First-principles data

r2SCAN meta-GGA predicts that Sc2Ni3IrGe4 in P-4m2 has a plasma frequency of 4.37 eV, a rms Fermi velocity of 5.18 ×10⁵ m/s, a resistivity times mean free path of 13.8 ×10⁻¹⁶ Ω m², a lowest plasma frequency of 4.29 eV, a highest plasma frequency of 4.41 eV and a resistivity times mean free path along best axis of 13.5 ×10⁻¹⁶ Ω m².
r2SCAN meta-GGA predicts that Sc5Zn4In in P4/mmm has a plasma frequency of 3.27 eV, a rms Fermi velocity of 3.51 ×10⁵ m/s, a resistivity times mean free path of 17.9 ×10⁻¹⁶ Ω m², a lowest plasma frequency of 2.01 eV, a highest plasma frequency of 3.75 eV and a resistivity times mean free path along best axis of 14.1 ×10⁻¹⁶ Ω m².
r2SCAN meta-GGA predicts that tetragonal Y-Rh-Zn compound YRh4Zn8 in #139 has a plasma frequency of 4.57 eV, a rms Fermi velocity of 6.42 ×10⁵ m/s, a resistivity times mean free path of 16.5 ×10⁻¹⁶ Ω m², a lowest plasma frequency of 3.17 eV, a highest plasma frequency of 5.12 eV and a resistivity times mean free path along best axis of 13.5 ×10⁻¹⁶ Ω m².
r2SCAN meta-GGA gives Hf3TiIn in Cmcm a plasma frequency of 2.65 eV, a rms Fermi velocity of 2.55 ×10⁵ m/s, a resistivity times mean free path of 19.7 ×10⁻¹⁶ Ω m², a lowest plasma frequency of 1.96 eV, a highest plasma frequency of 3.09 eV and a resistivity times mean free path along best axis of 15.1 ×10⁻¹⁶ Ω m².
r²SCAN+rVV10 gives hexagonal thulium antimonide (Tm5Sb3) in #193 a plasma frequency of 2.80 eV, a rms Fermi velocity of 3.36 ×10⁵ m/s, a resistivity times mean free path of 23.4 ×10⁻¹⁶ Ω m², a lowest plasma frequency of 2.32 eV, a highest plasma frequency of 3.56 eV and a resistivity times mean free path along best axis of 15.7 ×10⁻¹⁶ Ω m².
r2SCAN meta-GGA gives tetragonal Hf-Al-Bi compound Hf2AlBi3 in #115 a plasma frequency of 3.68 eV, a rms Fermi velocity of 5.58 ×10⁵ m/s, a resistivity times mean free path of 22.1 ×10⁻¹⁶ Ω m², a lowest plasma frequency of 2.11 eV, a highest plasma frequency of 4.26 eV and a resistivity times mean free path along best axis of 16.6 ×10⁻¹⁶ Ω m².
r²SCAN+rVV10 gives tetragonal yttrium bismuth phosphide (Y5Bi4P) in #87 a plasma frequency of 2.20 eV, a rms Fermi velocity of 6.61 ×10⁵ m/s, a resistivity times mean free path of 68.9 ×10⁻¹⁶ Ω m², a lowest plasma frequency of 2.18 eV, a highest plasma frequency of 2.20 eV and a resistivity times mean free path along best axis of 67.8 ×10⁻¹⁶ Ω m².
r2SCAN meta-GGA gives hexagonal titanium tin oxide (Ti5Sn3O) in #193 a plasma frequency of 2.36 eV, a rms Fermi velocity of 2.48 ×10⁵ m/s, a resistivity times mean free path of 23.5 ×10⁻¹⁶ Ω m², a lowest plasma frequency of 1.69 eV, a highest plasma frequency of 3.32 eV and a resistivity times mean free path along best axis of 13.6 ×10⁻¹⁶ Ω m².
r²SCAN+rVV10 predicts that orthorhombic mercury cadmium hydride (Hg3CdH4) in #71 has a plasma frequency of 3.53 eV, a rms Fermi velocity of 7.66 ×10⁵ m/s, a resistivity times mean free path of 37.6 ×10⁻¹⁶ Ω m², a lowest plasma frequency of 0.40 eV, a highest plasma frequency of 4.70 eV and a resistivity times mean free path along best axis of 21.8 ×10⁻¹⁶ Ω m².
r2SCAN meta-GGA gives orthorhombic Zr-Cu-Ga compound Zr2CuGa3 in #69 a plasma frequency of 3.29 eV, a rms Fermi velocity of 4.39 ×10⁵ m/s, a resistivity times mean free path of 21.7 ×10⁻¹⁶ Ω m², a lowest plasma frequency of 2.47 eV, a highest plasma frequency of 4.40 eV and a resistivity times mean free path along best axis of 13.5 ×10⁻¹⁶ Ω m².
r2SCAN meta-GGA gives monoclinic zirconium palladium germanide (ZrPdGe) in #11 a plasma frequency of 1.73 eV, a rms Fermi velocity of 2.72 ×10⁵ m/s, a resistivity times mean free path of 48.4 ×10⁻¹⁶ Ω m², a lowest plasma frequency of 1.26 eV, a highest plasma frequency of 2.34 eV and a resistivity times mean free path along best axis of 29.2 ×10⁻¹⁶ Ω m².
r2SCAN meta-GGA predicts that tetragonal lanthanum rhodium gold germanide (La2Rh4AuGe3) in #115 has a plasma frequency of 3.52 eV, a rms Fermi velocity of 4.27 ×10⁵ m/s, a resistivity times mean free path of 17.8 ×10⁻¹⁶ Ω m², a lowest plasma frequency of 2.09 eV, a highest plasma frequency of 4.05 eV and a resistivity times mean free path along best axis of 13.5 ×10⁻¹⁶ Ω m².
r2SCAN meta-GGA predicts that ZrNb2C3 in Immm has a plasma frequency of 6.10 eV, a rms Fermi velocity of 7.47 ×10⁵ m/s, a resistivity times mean free path of 10.1 ×10⁻¹⁶ Ω m², a lowest plasma frequency of 5.53 eV, a highest plasma frequency of 6.51 eV and a resistivity times mean free path along best axis of 8.90 ×10⁻¹⁶ Ω m².
r2SCAN meta-GGA predicts that tetragonal La-Co-Ni compound La4Co2Ni in #122 has a plasma frequency of 1.58 eV, a rms Fermi velocity of 2.57 ×10⁵ m/s, a resistivity times mean free path of 62.1 ×10⁻¹⁶ Ω m², a lowest plasma frequency of 1.35 eV, a highest plasma frequency of 1.68 eV and a resistivity times mean free path along best axis of 58.5 ×10⁻¹⁶ Ω m².
r2SCAN meta-GGA predicts that tetragonal V-Fe-Co compound VFeCo in #107 has a plasma frequency of 4.69 eV, a rms Fermi velocity of 3.62 ×10⁵ m/s, a resistivity times mean free path of 8.66 ×10⁻¹⁶ Ω m², a lowest plasma frequency of 3.95 eV, a highest plasma frequency of 5.02 eV and a resistivity times mean free path along best axis of 7.81 ×10⁻¹⁶ Ω m².
r2SCAN meta-GGA gives tetragonal Sc-V-Pd compound Sc2VPd9 in #123 a plasma frequency of 2.75 eV, a rms Fermi velocity of 3.34 ×10⁵ m/s, a resistivity times mean free path of 24.4 ×10⁻¹⁶ Ω m², a lowest plasma frequency of 1.77 eV, a highest plasma frequency of 3.12 eV and a resistivity times mean free path along best axis of 19.7 ×10⁻¹⁶ Ω m².
r2SCAN meta-GGA predicts that monoclinic Pd-Zn-Al compound Pd2ZnAl6 in #12 has a plasma frequency of 5.09 eV, a rms Fermi velocity of 7.22 ×10⁵ m/s, a resistivity times mean free path of 14.9 ×10⁻¹⁶ Ω m², a lowest plasma frequency of 4.70 eV, a highest plasma frequency of 5.36 eV and a resistivity times mean free path along best axis of 13.3 ×10⁻¹⁶ Ω m².
r2SCAN meta-GGA gives tetragonal calcium iridium palladium silicide (CaIrPdSi2) in #119 a plasma frequency of 4.36 eV, a rms Fermi velocity of 4.71 ×10⁵ m/s, a resistivity times mean free path of 13.4 ×10⁻¹⁶ Ω m², a lowest plasma frequency of 4.12 eV, a highest plasma frequency of 4.47 eV and a resistivity times mean free path along best axis of 12.0 ×10⁻¹⁶ Ω m².
r2SCAN meta-GGA gives monoclinic calcium yttrium scandium selenide (Ca2YScSe4) in #10 a plasma frequency of 3.87 eV, a rms Fermi velocity of 5.66 ×10⁵ m/s, a resistivity times mean free path of 19.5 ×10⁻¹⁶ Ω m², a lowest plasma frequency of 3.11 eV, a highest plasma frequency of 4.30 eV and a resistivity times mean free path along best axis of 16.3 ×10⁻¹⁶ Ω m².
r2SCAN meta-GGA predicts that tetragonal scandium hafnium zirconium oxide (ScHfZr2O) in #123 has a plasma frequency of 4.10 eV, a rms Fermi velocity of 3.49 ×10⁵ m/s, a resistivity times mean free path of 10.9 ×10⁻¹⁶ Ω m², a lowest plasma frequency of 3.76 eV, a highest plasma frequency of 4.26 eV and a resistivity times mean free path along best axis of 10.4 ×10⁻¹⁶ Ω m².
r²SCAN+U+rVV10 predicts that tetragonal cesium potassium chromium bromide (Cs2KCr2Br7) in #139 has a plasma frequency of 1.58 eV, a rms Fermi velocity of 4.33 ×10⁵ m/s, a resistivity times mean free path of 107 ×10⁻¹⁶ Ω m², a lowest plasma frequency of 0.18 eV, a highest plasma frequency of 1.93 eV and a resistivity times mean free path along best axis of 72.0 ×10⁻¹⁶ Ω m².
r2SCAN meta-GGA predicts that Ta4AlB10 in P6/mmm has a plasma frequency of 6.08 eV, a rms Fermi velocity of 7.72 ×10⁵ m/s, a resistivity times mean free path of 10.8 ×10⁻¹⁶ Ω m², a lowest plasma frequency of 5.02 eV, a highest plasma frequency of 6.55 eV and a resistivity times mean free path along best axis of 9.17 ×10⁻¹⁶ Ω m².
r2SCAN meta-GGA predicts that trigonal Lu3As2Se in #164 has a plasma frequency of 4.20 eV, a rms Fermi velocity of 8.28 ×10⁵ m/s, a resistivity times mean free path of 23.6 ×10⁻¹⁶ Ω m², a lowest plasma frequency of 3.50 eV, a highest plasma frequency of 4.51 eV and a resistivity times mean free path along best axis of 20.7 ×10⁻¹⁶ Ω m².
r2SCAN meta-GGA gives orthorhombic La-Cu-Zn compound La6Cu2Zn in #71 a plasma frequency of 1.97 eV, a rms Fermi velocity of 2.00 ×10⁵ m/s, a resistivity times mean free path of 27.5 ×10⁻¹⁶ Ω m², a lowest plasma frequency of 1.78 eV, a highest plasma frequency of 2.12 eV and a resistivity times mean free path along best axis of 23.8 ×10⁻¹⁶ Ω m².
r2SCAN meta-GGA predicts that Cu4TeSe3 in Pmn21 has a plasma frequency of 3.78 eV, a rms Fermi velocity of 4.04 ×10⁵ m/s, a resistivity times mean free path of 15.0 ×10⁻¹⁶ Ω m², a lowest plasma frequency of 3.63 eV, a highest plasma frequency of 4.06 eV and a resistivity times mean free path along best axis of 13.0 ×10⁻¹⁶ Ω m².
r2SCAN meta-GGA gives tetragonal Sc-Fe-Rh compound ScFeRh2 in #123 a plasma frequency of 2.97 eV, a rms Fermi velocity of 3.65 ×10⁵ m/s, a resistivity times mean free path of 23.2 ×10⁻¹⁶ Ω m², a lowest plasma frequency of 2.93 eV, a highest plasma frequency of 3.04 eV and a resistivity times mean free path along best axis of 19.7 ×10⁻¹⁶ Ω m².
r2SCAN meta-GGA predicts that tetragonal strontium platinum gallium antimonide (Sr2Pt4GaSb3) in #115 has a plasma frequency of 4.58 eV, a rms Fermi velocity of 5.98 ×10⁵ m/s, a resistivity times mean free path of 15.2 ×10⁻¹⁶ Ω m², a lowest plasma frequency of 3.62 eV, a highest plasma frequency of 4.99 eV and a resistivity times mean free path along best axis of 12.5 ×10⁻¹⁶ Ω m².
r2SCAN meta-GGA gives monoclinic Ba-Rh-Pt-In compound Ba8RhPt2In in #10 a plasma frequency of 1.62 eV, a rms Fermi velocity of 2.74 ×10⁵ m/s, a resistivity times mean free path of 53.3 ×10⁻¹⁶ Ω m², a lowest plasma frequency of 1.46 eV, a highest plasma frequency of 1.83 eV and a resistivity times mean free path along best axis of 41.3 ×10⁻¹⁶ Ω m².
r2SCAN meta-GGA gives rhombohedral V-W-Al compound V8W3Al in #160 a plasma frequency of 2.97 eV, a rms Fermi velocity of 2.12 ×10⁵ m/s, a resistivity times mean free path of 14.5 ×10⁻¹⁶ Ω m², a lowest plasma frequency of 2.75 eV, a highest plasma frequency of 3.08 eV and a resistivity times mean free path along best axis of 13.9 ×10⁻¹⁶ Ω m².
r2SCAN meta-GGA gives Sc2Cu2Ga3 in Cmcm a plasma frequency of 3.18 eV, a rms Fermi velocity of 3.64 ×10⁵ m/s, a resistivity times mean free path of 19.6 ×10⁻¹⁶ Ω m², a lowest plasma frequency of 2.78 eV, a highest plasma frequency of 3.72 eV and a resistivity times mean free path along best axis of 15.0 ×10⁻¹⁶ Ω m².
r2SCAN meta-GGA predicts that Y2SeS in R-3m has a plasma frequency of 3.96 eV, a rms Fermi velocity of 6.50 ×10⁵ m/s, a resistivity times mean free path of 21.9 ×10⁻¹⁶ Ω m², a lowest plasma frequency of 2.70 eV, a highest plasma frequency of 4.46 eV and a resistivity times mean free path along best axis of 17.8 ×10⁻¹⁶ Ω m².
r2SCAN meta-GGA gives V7W2Mo2 in C2/m a plasma frequency of 5.06 eV, a rms Fermi velocity of 3.83 ×10⁵ m/s, a resistivity times mean free path of 8.26 ×10⁻¹⁶ Ω m², a lowest plasma frequency of 4.91 eV, a highest plasma frequency of 5.18 eV and a resistivity times mean free path along best axis of 7.94 ×10⁻¹⁶ Ω m².